Computed values

With PBEsol, we obtain for rock salt titanium mononitride(001) (4.2 Å film) a specific surface energy of 1.6 J/m2.